Calculated properties

formula & space group & functional & density of states at the Fermi level [per eV per atom] \\
\hline
ZrNbNi$_{2}$Ge$_{4}$ & P4mm & r²SCAN & 0.34 \\